Computed values

crystal & space group & functional & result & experiment \\
\hline
UFe2As2 & I4/mmm & DFT-r2SCAN & density ρ 9.59 g/cc; decomposition energy (negative if stable) 64 meV atom⁻¹; crystal binding energy relative to isolated atoms 4.60 eV atom⁻¹; N(E_F) 0.46 per eV per atom & - \\
Mo2SeS3 & P3m1 & r2SCAN+D4 & density ρ 5.41 g/cc; decomposition energy (negative if stable) 7 meV atom⁻¹ & - \\
rock-salt scandium antimonide & Fm-3m & BEEF-vdW & density ρ 5.35 g/cc; N(E_F) 0.18 per eV per atom & - \\
Pr2ZnGeO6 & R-3 & DFT-r2SCAN & density ρ 7.30 g/cc; decomposition energy (negative if stable) 15 meV atom⁻¹ & - \\
germanium dioxide & Pnma & DFT-r2SCAN & density ρ 5.75 g/cc; decomposition energy (negative if stable) 65 meV atom⁻¹; crystal binding energy relative to isolated atoms 4.94 eV atom⁻¹ & GeO2 (phase not stated): density 4.228 g/cm³ (given as specific gravity); GeO2 (rutile, P42/mnm): cohesive energy 340.9 kcal/mol \\
yttrium oxynitrate & Pcca & r2SCAN+rVV10 & density ρ 4.06 g/cc; decomposition energy (negative if stable) -24 meV atom⁻¹; crystal binding energy relative to isolated atoms 5.32 eV atom⁻¹ & - \\
LiLa2CCl2 & P-3m1 & DFT-r2SCAN & density ρ 4.70 g/cc; crystal binding energy relative to isolated atoms 4.80 eV atom⁻¹; N(E_F) 0.254 per eV per atom & - \\
Ba2SbH & R-3m & r2SCAN+rVV10 & density ρ 5.05 g/cc; decomposition energy (negative if stable) 202 meV atom⁻¹; crystal binding energy relative to isolated atoms 3.32 eV atom⁻¹ & - \\
Ti5SiSb2 & I4/mcm & DFT-r2SCAN & density ρ 6.14 g/cc; decomposition energy (negative if stable) -36 meV atom⁻¹; crystal binding energy relative to isolated atoms 4.85 eV atom⁻¹; N(E_F) 0.79 per eV per atom & - \\
Ca2CuGaC6 & P-6m2 & DFT-r2SCAN & density ρ 3.47 g/cc; decomposition energy (negative if stable) 5 meV atom⁻¹; crystal binding energy relative to isolated atoms 5.87 eV atom⁻¹; N(E_F) 0.36 per eV per atom & - \\
cubic sodium sulfide & - & DFT-r2SCAN & density ρ 1.88 g/cc; decomposition energy (negative if stable) -602 meV atom⁻¹; crystal binding energy relative to isolated atoms 2.98 eV atom⁻¹ & density 1.856 g/cm³ (293 K), cohesive energy 204.7 kcal/mol (experimental atomization energy per formula unit) \\
TlAlF6 & P21/c & r2SCAN+rVV10 & density ρ 5.64 g/cc; decomposition energy (negative if stable) 47 meV atom⁻¹; crystal binding energy relative to isolated atoms 4.37 eV atom⁻¹ & - \\